- monoclinic Lu3GaSiGe3O14 (C2/m): r2SCAN mean distance from Lu to its 2 nearest neighbours 2.179 Å, mean distance from Ga to its 2 nearest neighbours 1.846 Å